Calculated properties

Task: estimate the r2SCAN result for an isolated sheet of TiMoSeTe3 in C2/m, #12 (2 layers).
Answer: mean density of states in a window of roughly ±0.2 eV centred on EF 0.619 states/eV per atom